First-principles data

When the (210) surface plane of cubic WMo2Re (Fm-3m, No. 225) is calculated with DFT (r2SCAN), the work function is 4.05 eV.